Calculated properties

When paired Ni and Si vacancies in cubic NiSi$_2$ (Fm$\bar{3}$m, #225) is calculated with DFT-r2SCAN (remark: this method missed its lab check on diffusion in compounds), the migration energy barrier is 1.78 eV and the saddle-point energy relative to the unreconstructed defect is 1.78 eV.
When the reaction C2H5* → CH3* + CH2* on Rh(111) is calculated with rev-vdW-DF2, the TS bond distance of the cleaving C–C bond is 1.99 angstrom, the TS imaginary mode frequency with a frozen slab (absolute value) is 485 cm^-1, the Q$_{ads}$^TS (Bader, net) is -0.20 e and the ZPVE correction to the forward barrier height is -0.13 eV.
We ran r²SCAN on HSE06 geometries on an interstitial titanium atom ($\mathrm{Ti_{i}}$) in β-Si$_3$N$_4$ (charge +1, spin 3/2, about S6 symmetry, nucleus: Si with 4 N at 1.72 to 1.76 Å, 3.47 Å from the atom with the most spin, mean of 6 alike) and found that its N↑ − N↓ in the atom's Voronoi cell is 0.009 electrons.
We ran B2GP-PLYP-D3(BJ)//ωB97X-D3(BJ) on the gas-phase dissociative electron attachment e⁻ + LaCl2Br → LaCl2 + Br⁻ (remark: not checked against measurements) and found that its thermochemical threshold at 0 K is 1.42 eV.
When the band of the antisymmetric Si-H stretch of SiH3 bonded to O (one mode per cell) at the reacting site before the step O-H* + O-SiH3* → (O)2SiH2* + H2 (earlier: SiH3(NiPr2) binds at O-H and loses NiPr2 as HNiPr2) on amorphous SiO$_2$ surface carrying 4.1 × 10¹⁴ OH/cm² (cell area 1.5 nm²) is calculated with rev-vdW-DF2 (remark: one small patch, and a learned potential made the glass), the mean length of the bonds involved in the stretch is 1.487 angstrom.
When MoF* + * → Mo* + F* on Mo(321), with * a surface site is calculated with harmonic transition-state theory on r²SCAN+rVV10//rev-vdW-DF2 (remark: the same calculation in rev-vdW-DF2 missed its lab check on barriers), the log10 of the forward rate coefficient in s⁻¹ at 200 °C is 9.4, the log10 of the forward rate coefficient in s⁻¹ at 300 °C is 9.9, the log10 of the forward rate coefficient in s⁻¹ at 400 °C is 10.3 and the log10 of the reverse rate constant in s⁻¹ at 300 °C, per site at unit coverages is 7.7.
We ran HSE06-D3(BJ)//r²SCAN+rVV10 on the reaction O-H* + MoO2Cl2 → O-MoO2Cl* + HCl at a full inhibitor layer of ethanol (bound by EtOH + OH* → C2H5O* + H2O; 3.4 per nm²) on a-WO$_3$ with 4.1 OH/nm² (W native oxide model) (1.46 nm² supercell) (remark: not checked against measurements; one patch of a glass that a learned potential made) and found that its ΔE$_{TS}$ (vs. separated reactants) is 0.46 eV, its activation energy from the adsorbed state is 1.34 eV, its inhibitor-induced shift in transition-state energy (inhibited minus uninhibited surface, each at its best site) is 0.78 eV, its adsorbed-product state energy with respect to the isolated reactants is 0.08 eV and its ΔE$_r$ for non-interacting reactants going to non-interacting products is 0.34 eV.
When wurtzite Ga0.75Sc0.25N with Gd on 2.08% of the cation sites (stress-free, one quasi-random Ga35Sc12GdN48 cell, single domain) is calculated with r²SCAN+rVV10 (remark: not checked against measurements), the piezoelectric tensor component e$_{33}$ is 1.58 C m⁻², the piezoelectric tensor component e$_{31}$ is -0.52 C m⁻², the piezoelectric tensor component e$_{15}$ is -0.29 C m⁻² and the thin-film piezoelectric stress constant e31,f (clamped) is -1.26 C m⁻².
When an O atom (neighbours Ga at 1.86 Å (which has 4 O), Zn at 2.05 Å (4 O), Zn at 2.10 Å (5 O), Ga at 2.14 Å (5 O); 5.52 Å from the defect) at an O vacancy holding one H (charge 0; as H on metal; the missing O was bonded to 2 Ga; nearest metals Ga at 1.8 Å, Ga at 2.5 Å, Zn at 2.7 Å, Ga at 2.8 Å and Zn at 3.0 Å) in amorphous oxide with a metal composition of In:Ga:Zn = 1:4:1 is calculated with HSE06 on r²SCAN geometries (remark: a learned potential made the glass; this form is never the stable one in HSE06), the s-like net spin within the atom's PAW radius is 0.007 electrons and the p-projected spin density integrated over the atomic PAW sphere is 0.070 electrons.
We ran transition-state theory on rev-vdW-DF2//r²SCAN+rVV10 (no better than guessing on published processes) on the initial uptake of tetrakis(ethylmethylamido)hafnium after the inhibitor acetic acid (100 Pa; a full layer wherever it stays) on bare W(110) versus amorphous Si3N4 with 4.3 NH2 and 4.3 NH per nm² (precursor at 10 Pa) (remark: this method missed its lab check on sticking probabilities; first steps on ideal surfaces, not a film's selectivity; one patch of a glass that a learned potential made; the slab has a lower form; this approach missed its lab check on selectivity; uptake on Si3N4 may be too low; uptake on W(110) is rough) and found that its orders of magnitude by which uptake on W(110) is faster than on Si$_3$N$_4$ at 150 °C is -24.2, its orders of magnitude by which uptake on W(110) is faster than on Si$_3$N$_4$ at 250 °C is -19.7 and its orders of magnitude by which uptake on W(110) is faster than on Si$_3$N$_4$ at 350 °C is -16.6.
We ran LAK on r²SCAN geometries on an O atom (bonded to 1 Ga and 3 Zn at 1.84 to 2.16 Å) in amorphous InGaZnO4 of low density (4.75 g/cm³) (defect-free, quenched sample 1) (remark: such values missed their lab check; a learned potential made the glass) and found that its ¹⁷O QCC (C_Q) is 3.04 MHz.
When antisite indium on the arsenic sublattice (InAs) in CuAu-I ordered GaInAs$_2$ (In and Ga in alternate (001) planes (the real alloy is mostly random), charge 0, atom: In with 2 Ga at 2.53 Å and 2 In at 2.86 Å, part of the defect) is calculated with HSE06 ΔSCF on r²SCAN geometries (remark: such values missed their lab check, which had only other elements; one k-point can split like atoms by about 0.3 eV), the In 3d BE shift vs. pristine crystal is -0.48 eV.